Simulation summary

formula  system  functional  A$_{iso}$(¹³C) [MHz]  dipolar part of the ¹³C hyperfine interaction, (A∥ − A$_{iso}$)/2 [MHz]  local spin population from Voronoi analysis [electrons]
4H-carborundum  defect pair of a Cl substitutional on C and a Ti substitutional on Si, 4H polytype, charge +2, spin 1/2, on the quasi-cubic site of C and the quasi-cubic site of Si, about Cs symmetry, nucleus: C with 4 Si at 1.86 to 1.89 Å, 4.02 Å from the atom with the most spin, mean of 2 alike  PBEsol on HSE06 geometries  20.5  0.92  0.011